Simulation summary

- gaseous Mg(OAc)2⁻, doublet, anion of: bis(acetato)magnesium: ωB97X-D3(BJ) (remark: the ion is at best metastable) zero-point energy 2.790 eV
- an In vacancy with added 3 H near the interface of amorphous HfO2 on amorphous In3GaZn2O8, 3.2 Å into the amorphous In3GaZn2O8 from interface 1: HISS (remark: one site in one model; includes a wider rearrangement of the stack; not checked against measurements) energy released on binding 3 free H atoms at constant charge 0 13.72 eV, −ΔE for the capture of 3 free H atoms, E$_{F}$ at midgap of a-In$_{3}$GaZn$_{2}$O$_{8}$ 13.72 eV
- β-SiC, rhodium-on-silicon substitution, N$_{defect}$ = 1e20 cm^-3, charge state +1, free-carrier scattering omitted: PBEsol (partly with r²SCAN force constants) + T-matrix and Boltzmann transport (remark: the same calculation in r2SCAN missed its lab check on dopants that give free carriers; the defect's scattering is probably a little low; may not be converged in the phonon mesh; from a small supercell, whose images affect the defect strongly) decrease in the lattice contribution to the thermal conductivity at 300 K 59 %, defect-induced thermal resistivity at 300 K 3.0 m K/kW
- regular Si-Si bond with added H and NH2 near the interface of SiO2 on Si(001) (model 2), 1.9 angstroms inside the silicon from interface 1: hybrid DFT (HSE06) (remark: one site in one model; a lower structure may be missing; not checked against measurements) passivation reaction energy (negative if exothermic) exchanging atoms with H2 molecules and N2 molecules (Fermi level at mid-gap of Si) -0.82 eV, passivation reaction energy (negative if exothermic) from NH3 (Fermi level at mid-gap of Si) 0.29 eV
- atomic I adsorbed on Si-terminated C49-TiSi2(021) (axes a < c < b): rev-vdW-DF2 minimum adsorbate–surface I–Si distance 2.54 Å, minimum adsorbate–surface I–Ti distance 2.94 Å
- R-type H-MoTe$_{2}$ homobilayer undergoing interlayer translation from AbA BcB to AbA CaC registry, under +4% biaxial strain, stacking listed bottom to top, anions in uppercase: HSE06-D3(BJ) on r²SCAN+rVV10 geometries (remark: not checked against measurements) Δ(V$_{vac}$,top − V$_{vac}$,bottom) 140.6 mV, switchable 2D sheet polarization (half the size of the change in dipole per area normal to the plane) 0.622 pC/m
- H⁻ production by DEA to gas-phase MoH$_{2}$F$_{3}$ with MoHF$_{3}$ as the neutral fragment: B2GP-PLYP-D3(BJ)//ωB97X-D3(BJ) (remark: not checked against measurements) thermochemical onset at 0 K 1.15 eV
- reactant complex of the gas-phase reaction Hf(CH3O)3Cp + Si(NH2)4 → Hf(CH3O)3(NH2) + Si(NH2)3(cyclo[CHCHCHCHCH]), singlet; second reactant: a molecular model of an amino group; surface modeled: silicon nitride: PW6B95-D3(BJ)//ωB97X-D3(BJ) (remark: not checked against measurements) ΔH_298 with respect to the isolated reactants -53.8 kJ/mol
- indium gallium zinc oxide (InGaZnO$_{4}$) (P2/m, no. 10), hydrogen interstitial, Ga and Zn ordered in rows, charge +1, C1 but nearly Cs symmetry, atom: the defect's H, with 1 O as neighbours: DFT (r2SCAN) highest single-atom vibrational wavenumber with all other atoms frozen 3555 cm-1, single-atom vibrational frequency along the axis of intermediate stiffness with all other atoms frozen 834 cm-1, Einstein wavenumber along the softest principal axis (all other atoms fixed) 667 cm-1
- gas-phase reaction Al(SiMe3)3 → Al(SiMe3)2 + SiMe3: a collision-limit estimate on ωB97M-V//PBE0-D3(BJ) (remark: not checked against measurements) common logarithm of an upper bound on the high-pressure-limit rate constant in s⁻¹ at 200 °C -12.1, common logarithm of an upper bound on the high-pressure-limit rate constant in s⁻¹ at 300 °C -6.6, common logarithm of an upper bound on the high-pressure-limit rate constant in s⁻¹ at 400 °C -2.8
- clean Pt(111), Mo atom (in C5MoO5; bonded to 5 C, and to 2 Pt of the surface) of the adsorbed product of the step Mo(CO)6 → Mo(CO)5* + CO*, at a coverage of 0.94/nm²: r²SCAN+rVV10 (remark: the program warned about the relaxation's electronic state; the product may have lower forms) shortest Mo-C bond distance 2.04 Å, longest Mo-C bond distance 2.14 Å, minimum Mo–Pt bond distance to the substrate 2.60 Å, maximum Mo–Pt bond distance to the substrate 2.65 Å, height above the topmost non-hydrogen atom of the adsorbate-free surface 2.1 Å
- H-elimination step cyclo[C(CHCH$_{3}$)CHCHCHCH]* → cyclo[C(CHCH$_{2}$)CHCHCHCH]* + H* on an Ru(0001) slab: harmonic transition-state theory on rev-vdW-DF2 (remark: this method missed its lab check on barriers) log10(k$_{1}$/s⁻¹), forward step, T = 200 °C 8.0, log10(k$_{1}$/s⁻¹), forward step, T = 300 °C 8.8, log10(k$_{1}$/s⁻¹), forward step, T = 400 °C 9.4, log10 of the reverse rate constant in s⁻¹ at 300 °C, per site at unit coverages 4.5, log10 of the reaction probability per gas-surface collision at 300 °C 0.0
- Cu (Fm-3m, no. 225), kink on the close-packed B-type step (triangular microfacet) on the (111) surface, from the unreconstructed (9 11 5) vicinal surface, kink spacing 6.3 Å, terrace width 7.3 Å: RPBE on rescaled PBEsol geometries (remark: the same calculation in r2SCAN+rVV10 missed its lab check; not converged with the slab's thickness or the k-mesh) energy cost of forming a single kink 119 meV, estimated mean separation of thermally excited kinks (25 °C, independent-kink approximation) 13 nm, estimated mean separation of thermally excited kinks (200 °C, independent-kink approximation) 2.6 nm, estimated mean separation of thermally excited kinks (400 °C, independent-kink approximation) 1.2 nm
- layered hexagonal (held flat) Al0.67Sc0.33N with In on 16.7% of the cation sites, stress-free, one quasi-random Al24Sc16In8N48 cell: r²SCAN+rVV10 (remark: not checked against measurements) energy relative to the wurtzite phase 122.0 meV per formula unit
- an isolated pair of neutral Ru and I atoms, lowest electronic state found, relative to the separate atoms: scalar-relativistic MP2 (remark: not checked against measurements) interaction potential at an internuclear distance of 1.4 Å 46.10 eV, interaction potential at an internuclear distance of 1.5 Å 28.71 eV, interaction potential at an internuclear distance of 1.6 Å 17.48 eV, interaction potential at an internuclear distance of 1.8 Å 5.095 eV, interaction potential at an internuclear distance of 2 Å -0.178 eV, interaction potential at an internuclear distance of 2.2 Å -2.251 eV
- initially bare bixbyite In2O3(111), after replacing 10.1 O per nm² by S, 1.78 nm² cell: r²SCAN+rVV10 (remark: a rebuilt layer, which a real surface needn't reach) mean net atomic charge (Bader) of added S with 3 In neighbours -0.88 e, d_S-In (avg.), added S bound to 3 In 2.484 Å
- C-substituted InAs (F-43m, As-site dopant fraction 6.25%, dopant concentration 1.1×10²¹ cm⁻³), periodically arranged neutral impurities, cell dimensions from r2SCAN+rVV10 for the undoped crystal, no spin-orbit interaction: LAK on r²SCAN geometries (remark: not checked against measurements) shift of the valence band maximum on doping, referenced to the host atomic cores 0.066 eV, retained spectral weight at the valence band maximum (VBM) 97 %, C share of the VB edge 4.4 %, ΔE$_{C}$ on doping (host-core aligned) -0.123 eV, conduction-band-edge spectral weight after doping 96 %, C contribution to the conduction band minimum 3.9 %
- amorphous Al2O3 with 7.2 OH per nm², reaction O-H* + HfCl4 → O-HfCl3* + HCl at a full inhibitor layer of aniline (bound by aniline + OH* → C6H6N* + H2O; 4.5 per nm²), less one molecule per cell,, 1.11 nm² cell: r²SCAN+rVV10 (remark: not checked against measurements; a higher saddle may lie on the way; from a constrained structure, not a true saddle; one patch of a glass that a learned potential made; the slab has a lower form) ΔE$_{TS}$ (vs. separated reactants) -0.50 eV, activation barrier from the adsorbed state 0.97 eV, change in transition-state energy on inhibition, inhibited minus uninhibited, most favourable site on each surface 1.19 eV
- amorphous phase of In-Ga-Zn-O with 1:1:4 cation stoichiometry, O atom (bonded to 4 Zn; 2.61 Å from the defect) at interstitial H (charge -1; as H on metal; nearest metals Ga at 1.6 Å, Zn at 2.6 Å, Zn at 2.9 Å, Zn at 3.0 Å and Zn at 3.0 Å): HSE06 on r²SCAN geometries (remark: such values missed their lab check; a learned potential made the glass; usually not the lowest form at this charge; the sign means little, as η is near 1) NQCC C_Q for ¹⁷O 2.89 MHz
- barium iridium silicide (BaIr$_{2}$Si$_{2}$) (P2$_{1}$/c, no. 14), r2SCAN-optimized geometry with lattice parameters b < c < a: PBEsol + Boltzmann transport with a constant mean free path (remark: the same calculation in r2SCAN missed its lab check; so anisotropic that a polycrystal's value can lie far from the mean) Hall carrier concentration n$_{H}$ at 295 K (from the magnitude of the mean R$_{H}$) 2.14 ×10²² cm⁻³, 295 K Hall mobility per nm of MFP 0.852 cm²/(V s)
- aqueous Si(OH)3-N(SiH3)2, before any attack on the bond shown by the dash: ωB97M-V/SMD//B3LYP-D4 WBI(Si–N_leaving) 0.74, IAO partial charge of the central Si 1.90 e, leaving N atom charge (IAO) -1.35 e, HOMO energy level (E$_{HOMO}$) -9.952 eV, orbital energy of the possibly diffuse LUMO 0.668 eV
- clean W(110), reaction C5H7O2* + H2 → Hacac + H* at a full inhibitor layer of acetylacetone (enol) (bound by Hacac → C5H7O2* + ½ H2; 2.7 per nm²), supercell area of 1.48 nm²: RPBE//r²SCAN+rVV10 (remark: r2SCAN+rVV10 missed its lab check on layers' densities and losses) activation barrier from the adsorbed state 0.72 eV, ΔE$_{TS}$ (vs. separated reactants) 0.75 eV, largest barrier from a minimum on the path itself 1.47 eV, reaction energy to the adsorbed products, relative to the separated reactants 0.02 eV, reaction energy from the separated reactants to the separated products -0.20 eV, energy of desorption of the volatile product -0.22 eV
- D022 Al3Hf(112) with one adsorbed F atom per cell, 116 Å² surface cell: PBEsol + Boltzmann transport (remark: the same calculation in r2SCAN missed its lab check on pure metals) diffusivity of surface scattering, 1 - p (0 if perfectly specular) 0.851, surface-scattering contribution to the resistivity–thickness product per surface, thick-film limit, averaged over current directions 22.51 μΩ cm nm, thickness-normalised excess resistivity Δρ·d for one surface of a thick film, current in the [11-1] direction 27.57 μΩ cm nm, thickness-normalised excess resistivity Δρ·d for one surface of a thick film, current in the [1-10] direction 17.46 μΩ cm nm, diffuse surface scattering cross section per defect 16.1 Å², rise in ρd above the clean-surface value, normalised to one defect per nm² 4.25 μΩ cm nm
- intermetallic IrAl (Pm-3m, no. 221), random substitution of iridium by fluorine, c = 2.8/100 per lattice site, or 6% relative to Ir sites only: r²SCAN on PBEsol geometries (remark: many defects may have changed form on relaxing) approximate relative contribution of iridium to the PDOS at E$_{F}$ 94 %, approximate relative contribution of aluminum to the PDOS at E$_{F}$ 4 %, approximate relative contribution of fluorine to the PDOS at E$_{F}$ 2 %
- amorphous HfO$_{2}$ surface with an OH density of 6.7 nm⁻², reaction O-H* + HfCl4 → O-HfCl3* + HCl at a full inhibitor layer of ethanethiol (bound by EtSH + OH* → C2H5S* + H2O; 3.3 per nm²), supercell area of 1.19 nm²: r²SCAN+rVV10 (remark: not checked against measurements; from a constrained structure, not a true saddle; one patch of a glass that a learned potential made) ΔE$_{TS}$ (vs. separated reactants) -0.79 eV, activation barrier from the adsorbed state 0.64 eV, change in transition-state energy on inhibition, inhibited minus uninhibited, most favourable site on each surface 0.85 eV
- Hf(OiPr)4 adsorbed on bare Co(0001), adsorbed as the whole molecule, 0.68 per square nanometre: rev-vdW-DF2 shortest Hf-Co bond length between adsorbate and surface 2.65 Å
- a-ZrO$_{2}$ on a-Al$_{2}$O$_{3}$, O atom (bonded to 4 Zr at 2.10 to 2.43 Å; 1.1 Å into the amorphous ZrO2 from the interface) in a stack: hybrid DFT (HSE06) (remark: one small model of the interface) oxygen partial atomic charge (IAO scheme, ground state) -0.79 e
- layered hexagonal AlN doped with 16.7 cat% B, held flat, in-plane lattice fixed to that of wurtzite (0001) at 0% biaxial strain, one Al$_{40}$B$_{8}$N$_{48}$ special quasirandom structure: HSE06 on r²SCAN+rVV10 geometries (remark: not checked against measurements) highest occupied eigenvalue with the wurtzite film's set to zero (anion alignment) 1.03 eV, conduction-band edge referenced to that of the wurtzite film, with anion-site alignment -0.32 eV
- calcium fluoride (CaF$_{2}$) (Fm-3m, no. 225), tungsten-on-calcium substitution: DD-RSH-CAM zero-phonon energy for electron capture at a centre of charge +3 7.55 eV, reorganization energy for electron capture by the q = +3 defect 3.15 eV, average vibrational quantum for electron capture by a centre of charge +3 51 meV, lower bound on the HR factor for electron capture at charge +3 61.2, configuration-coordinate crossing-point barrier for electron capture by the +3 charge state 1.54 eV, vertical emission energy for radiative electron capture by the +3 state 4.40 eV
- CoCp(CO)2 adsorbed on bare Mo(110), adsorbed as the whole molecule, 0.89 per square nanometre: vdW-DF2 shortest C-Mo bond length between adsorbate and surface 2.15 Å
- C14 ScRu$_{2}$: DFT (r2SCAN) (remark: not checked against measurements) (ħω_p,a)² 13.6 eV², square of the intraband plasma energy along the c axis 23.9 eV²
- gas-phase dissociative ionization e⁻ + AlMe(O2CH) → Al(O2CH)⁺ + CH3 + 2 e⁻: PBE0-D3(BJ)//ωB97X-D3(BJ) (remark: not checked against measurements) thermochemical onset at 0 K 10.14 eV